Computed values

PET-MAD-S 1.6 (machine-learned potential) predicts that tetragonal Sc₃Ru₂Ga (space group P4/mmm) has a Hill shear modulus of 60.23 GPa, an E_Hill of 153.5 GPa, a C11 of 222.2 GPa, a C12 of 54.46 GPa, a C13 of 67.98 GPa and a C33 of 193.5 GPa.